Calculated properties

- Mg5Se4Te in R3m: PET-OMat-S (machine-learned potential) (remark: without LO-TO splitting) ω_max(Γ) 318 cm-1